Simulation summary

Calculations on La2Pt2O3N [#69] with r2SCAN yield a formation energy per atom of -1.67 eV atom⁻¹. Calculations on Mg7S2Se2Te3 [#12] with PBEsol yield a lowest optical-branch frequency at the BZ center (negative for an imaginary mode) of 55.37 1/cm.